Computed values

With r²SCAN, we obtain for HgBa2SbO6 (R-3) a total magnetic moment per atom of 0.00 μ_B/atom.
Calculations on RhCuO2 (P63/mmc) with an optimally tuned hybrid (PBE-based, with a spin-orbit correction) yield a calculated lowest direct band gap minus fundamental band gap from the optimally tuned hybrid of 0.72 eV.
With r²SCAN, we obtain for GaAc3Br3 (Pm-3m) an unscreened plasma frequency ω_p from the r²SCAN functional of 2.56 eV, an electrical resistivity of a square nanowire 8 nm wide at room temperature (r2SCAN) of 101.1 μΩ-cm, an electrical resistivity due to phonon scattering at 77 K, calculated with Ziman's formula and the r2SCAN functional of 8.79 μΩ-cm, a phonon-limited (1/ρ)(dρ/dT) at room temperature from r2SCAN of 0.34 % per K, a r2SCAN Drude scattering time τ at room temperature of 17.5 fs and a r2SCAN electrical resistivity anisotropy ratio (max/min) of 1.
Calculations on TiClF3 (I4mm) with HSE06 yield a calculated minimum direct band gap of 2.90 eV.
With DD-r2SCANH with spin-orbit coupling, we obtain for NbBiSr2O6 (P21/c) a calculated bandgap energy of 3.10 eV.
With r²SCAN, we obtain for CuNiSb (P4/nmm) a total magnetic moment per atom of 0.00 μ_B/atom.
Calculations on ZnCaSiH (P4/nmm) with the learned potential PET-MAD, at its own relaxed structure and not DFT's yield a volume V after geometry optimisation with a machine-learned force field of 15.76 Å3/atom, a MLIP formation energy (MLIP-relaxed structures) of -0.368 eV per atom and a machine-learned force field energy above the hull of competing phases at MLFF-optimised geometries of 103 meV per atom.
With r²SCAN, we obtain for LiMg4Au5Ge5 (P63mc) a calculated density of 8.29 g cm⁻³, an energy relative to the most stable decomposition products of 67 meV per atom, a cohesion energy of 3.33 eV per atom and a total density of states (TDOS) at E_F of 0.40 per eV per atom.
With r2SCAN+rVV10, from the optical spectrum, we obtain for ZrKS2 (R-3m) a Drude plasma frequency of 3.71 eV.
Calculations on tetragonal LiBO2 with r²SCAN yield a compression modulus of 172 GPa.
With r²SCAN, we obtain for Ba3Ga2N4 (Pnna) a total magnetic moment per atom of 0.00 μ_B/atom.
With r2SCAN+rVV10, for the best-conducting or the mean polarisation, we obtain for Th2SbTe (Fm-3m) a lowest plasmon energy ħω_p (highest-conductivity or averaged polarization) of 15.45 eV.
Calculations on RbAgThF6 (P-6) (wavelength: 1064) with crystal optics for second-harmonic generation (r2SCAN's bands, shifted to HSE06's gap) yield a birefringent walk-off at the best phase-matching orientation for a 1064 nm pump of 0.8 degrees, a birefringence (λ = 1064 nm) of 0.023 and a short-wavelength phase-matching limit of the SHG output of 368 nm.
Calculations on ZnCuCa (Pnma) (wavelength: 555, thickness: 10) with PBEsol, for the best-conducting or the mean polarisation yield a lowest plasmon energy ħω_p (highest-conductivity or averaged polarization) of 11.31 eV.
Calculations on Hg2SO4 (P2/c) with r2SCAN+D4 (remark: without LO-TO splitting) yield a highest phonon wavenumber at q = 0 (without LO–TO splitting) of 1192 1/cm.
Calculations on SrCsAs (P-62m) with r2SCAN+rVV10 yield a total magnetic moment per atom of 0.00 μ_B/atom.
With an independent-particle absorption spectrum (r2SCAN, shifted to HSE06's gap), we obtain for CaBr2O4 (C2/m) (gap: HSE06, wavelength: 589, thickness: 500) a calculated absorption onset relative to the band gap of 0.08 eV, a spread in the absorption edge across light polarizations of 0.87 eV, an absorption coefficient at 589 nm of 0.00 per μm, a maximum theoretical power conversion efficiency (PCE) of a solar absorber layer 500 nm thick of 5.4 %, a refractive index at 589 nm of 2.08 and a birefringence (λ = 589 nm) of 0.657.
With r2SCAN+rVV10, we obtain for Bi3Ba2Na (I4mm) an enthalpy of formation of -0.77 eV per atom.
With a learned potential, harmonic, on a structure that the potential relaxed and DFT didn't, we obtain for PbGeBr2Cl2 (P1) a lowest Γ-point optical phonon frequency from a machine-learned potential (negative if imaginary) of 43 1/cm, a highest zone-centre mode wavenumber from an ML force field neglecting LO/TO splitting of 258 1/cm, a MLIP-predicted frequency of the softest cell-doubling mode (negative for an unstable mode) of 20 1/cm, a frequency of the most unstable phonon mode with a machine-learned interatomic potential (negative, or 0 if all modes are stable) of 0 1/cm, a maximum phonon frequency (machine-learning potential) of 289 1/cm and a ⟨ω_ph⟩ (ML potential) of 110 1/cm.
Calculations on BaSb2Te2S2 (Pnma) with r2SCANh yield a total magnetic moment per atom of 0.00 μ_B/atom.
With r2SCAN+D4, we obtain for VO3H2 (C2/c) a calculated density of 3.34 g cm⁻³. In the lab, it shows a density of 3.24 g/cm³ (duttonite, calculated from X-ray cell).
Calculations on a Sn3CdP8(0001) slab (R-3) with PBEsol yield a specific surface energy of 0.45 J/m^2.
Calculations on K5Br7 (C2/m) with r2SCAN+rVV10 yield a calculated density of 2.90 g cm⁻³, an energy relative to the most stable decomposition products of 47 meV per atom and a cohesion energy of 2.87 eV per atom.
Calculations on YBrCl4 (P21/m) with r2SCAN+rVV10 yield a total magnetic moment per atom of 0.00 μ_B/atom.
Calculations on ThCu6Sr5O12 (C2/m) with r2SCAN+rVV10 yield a calculated density of 6.57 g cm⁻³, an energy relative to the most stable decomposition products of 39 meV per atom, a cohesion energy of 5.28 eV per atom and a total density of states (TDOS) at E_F of 0.17 per eV per atom.
With r²SCAN, we obtain for Y5Ca3As4 (R-3m) an enthalpy of formation of -1.17 eV per atom.
With r2SCAN+rVV10, we obtain for Au7Cu2PtCoO2 (R3m) a calculated bandgap energy of 0.00 eV.
Calculations on La2O2Te (I4/mmm) with an optimally tuned hybrid (PBE-based) yield a tuned short-range exact-exchange mixing parameter of 32.2 % and a ⟨r²⟩ − ⟨r⟩² of the Wannier function used for tuning of 3.34 Å².
Calculations on HfRb3AsS2 (Cm) with PBE yield an enthalpy of formation of -1.00 eV per atom.
With r²SCAN, we obtain for Pt7La8 (R-3) (spin-paired calculation) a calculated density of 9.97 g cm⁻³, a cohesion energy of 5.90 eV per atom and a total density of states (TDOS) at E_F of 0.653 per eV per atom.
Calculations on AlSc3O (P63/mmc) with r2SCAN+rVV10 yield an enthalpy of formation of -1.59 eV per atom.
Calculations on layered antiperovskite Na4OI2 with r²SCAN yield a total magnetic moment per atom of 0.00 μ_B/atom.